[harmonic transition-state theory on optB88-vdW//rev-vdW-DF2] Ru(PF3)5* dissociation into Ru(PF3)4* and PF3* on I-precovered Ru(0001) (2.5 I/nm²), cell cross-section 1.59 nm^2 (remark: the same calculation in rev-vdW-DF2 missed its lab check on clean surfaces' barriers; the layer has a lower arrangement that the search missed; the search may have missed a lower arrangement of the layer; the saddle is mainly another motion than the bond's breaking; further bonds break past the saddle): log10 of the reaction probability per collision from the gas (300 °C, if the layer doesn't block it) = -2.5
[r2SCAN-D4//rev-vdW-DF2] solid Eu(diglyme)(hfac)3, molecular crystal, P21/c, Z = 4 (primitive cell), ordered model of the disordered structure (remark: the same calculation in rev-vdW-DF2 missed its lab check on differences between like compounds): static sublimation energy (no vibrations) = 147.2 kJ/mol, sublimation enthalpy at 298 K (estimated as the static energy minus 2RT) = 142.2 kJ/mol, D4 dispersion part of the static sublimation energy = 88.3 kJ/mol
[RPBE//rev-vdW-DF2] reaction Rh(EtCp)(chd)* → Rh(chd)* + (EtCp)* on Rh(211) precovered with 7.9 O per nm², 1.78 nm² cell, chd: 1,3-cyclohexadiene (remark: the layer rearranges into a higher form than its reference, and a lower one may exist; an adsorbate's ring lies on the surface, and has nearly left its metal; a lower path may have been missed; the reactant is unbound in this method, so this means little): activation barrier from the adsorbed reactant = 0.51 eV
[HSE] monoclinic hafnia (P21/c), tungsten replacing hafnium paired with calcium replacing hafnium, charge +1, spin 1/2, about C1 symmetry, nucleus: Hf with 7 O at 2.04 to 2.23 Å, 2.22 Å from the atom with the most spin (remark: this charge is never the stable one; the isotropic part lacks core polarization): isotropic ¹⁷⁷Hf hyperfine coupling a = -15.0 MHz, axial ¹⁷⁷Hf hyperfine coupling b (A∥ = a + 2b) = -0.66 MHz
[optB86b-vdW] single-layer GaSe-structured AlSe atop a polar single layer of α-In2Se3-structured Ga2Se3, AlSe in the GaSe structure on the sixfold side of the polar layer, whose dipole points away from it, 1×1 on 1×1 cells, polar layer strained to fit (remark: not checked against measurements; sensitive to the choice of valence shells): interlayer binding energy = 19.94 meV/Å², interlayer spacing between the facing atomic planes = 3.180 Å
[DD-r2SCAN] aluminum nitride, nitrogen monovacancy paired with gallium replacing aluminum, spin state with total moment 0 μB for defect charge +1 and 1 μB for defect charge 0 (remark: such barriers missed their lab check, and real ones can be far lower): Marcus capture barrier (electron capture at charge +1) = 0.39 eV
[ωB97M-V/SMD//B3LYP-D4 with no outer waters] aqueous half-reaction [WO2Cl(OH)2(H2O)]⁻ + H⁺ + e⁻ → [WOCl(OH)3(H2O)]⁻ (remark: this method missed its lab check; the method's mean absolute error on like measurements is 0.49 V): standard reduction potential vs SHE = -0.37 V
[r2SCAN+rVV10] hydroxylated α-Al2O3(0001) (15.3 bridging OH/nm²), O atom (in C4H10AlO4; bonded to 2 O) of the adsorbed product of the step O-AlMe(OiPr)* + O3 → O-Al(OiPr)(OOOMe)* (earlier: AlMe2(OiPr) monomer binds at O-H and loses Me as CH4), areal coverage of 0.73 per square nanometer (remark: the product may have lower forms): shortest bond length O-O = 1.41 Å, longest bond length O-O = 1.47 Å, height above the adsorbate-free surface's top heavy atom = 2.4 Å